| formula | symmetry | case | functional | remark | substitution energy E_sub [eV] |
|---|---|---|---|---|---|
| Sb2AsS2 | C2/m, monoclinic | Bi substitutional on As, 1-in-6 replacement | BEEF-vdW | - | 0.22 |
| GaPd4La | Cmmm, orthorhombic | Zn substitutional on Ga, 1-in-6 replacement | SevenNet-0 (machine-learned potential) | - | 0.54 |
| MoMnNi14 | P4/mmm | Fe substituting for Ni (site 1 of 5), 1 in 28 | MACE-MPA-0 (machine-learned potential) | - | -0.43 |
| 15R-SiC | R3m | Pt substituting for Si (site 4 of 5), 1 in 35 | DFT-HSE06 | doubtful: it includes the strain energy of another functional's geometry | 5.50 |
| Ni2ZrSi2 | I4/mmm, tetragonal | In substitutional on Si, 1-in-10 replacement | DFT-r2SCAN | - | 2.42 |
| Al7P5As2 | Cm, monoclinic | In substitutional on Al (site 6 of 7), 1-in-21 replacement | r2SCAN+D3(BJ) | - | 0.75 |
| 1T-TiS2 | P-3m1 | Zr substituting for Ti, 1 in 9 | rVV10 | - | -0.57 |
| Sc2AsS | R-3m | Mo substituting for Sc, 1 in 14 | DFT-r2SCAN | - | 4.02 |
| tungsten diphosphide | Cmc21, orthorhombic | Sc substitutional on W, 1-in-12 replacement | DFT-PBEsol | - | -0.69 |
| PdMg2O4 | Imma, orthorhombic | Be substitutional on Mg (6-fold site), 1-in-16 replacement | DFT-HSE06 | doubtful: it includes the strain energy of another functional's geometry | 1.36 |
| Cd4Hg2Se3Te3 | P3m1 | Ag substituting for Hg (next to 1 Se and 3 Te), 1 in 6 | PET-OMat-S (machine-learned potential) | - | 0.25 |
| Hg4S3Se | P3m1, trigonal | Cl substitutional on Se (site 2 of 2), 1-in-6 replacement | DFT-HSE06 | doubtful: it includes the strain energy of another functional's geometry | -0.19 |